Computed values

crystal & space group & functional & average V-site bond length (first coordination sphere) [angstrom] \\
\hline
V2NbCN2 & Pm & GGA-PBEsol & 2.002 \\
V$_{3}$AlO$_{6}$ & Pm & GGA-PBEsol & 1.963 \\
WVCN & P2/m & r²SCAN & 2.124 \\
ordered VNiGe$_{0.25}$Si$_{0.75}$ & Pm & GGA-PBEsol & 2.687 \\